We ran PBEsol on HSE06 geometries on a substitutional W dopant (W_C) in carbon (C) (Fd-3m) (charge 0, spin 1, about Td symmetry, nucleus: C with 4 C at 1.54 Å, 3.57 Å from the atom with the most spin, mean of 6 alike) and found that its ¹³C isotropic hyperfine parameter a_iso is -0.08 MHz, its ¹³C anisotropic hyperfine parameter b (A∥ = a + 2b) is 0.42 MHz and its N↑ − N↓ in the atom's Voronoi cell is 0.000 electrons.